Calculated properties

formula & system & method & σ$_{n}$ at ε = 18% [GPa] & σ$_{n}$ at ε = 21% [GPa] & σ$_{n}$ at ε = 24% [GPa] & σ$_{n}$ at ε = 27% [GPa] & σ$_{n}$ at ε = 27.75% [GPa] \\
\hline
fcc Cu Σ5(210)[001] symmetric tilt grain boundary with substitutional Ru & one Ru atom per 0.14 nm² of boundary, pulled along its normal at 0 K with the lateral lattice held, 30-site bicrystal 3.6 Å across at its narrowest with boundaries 12 Å apart, strain counted from the clean bicrystal's length, tension positive & RPBE & 15.7 & 16.5 & 16.9 & 17.0 & 17.0 \\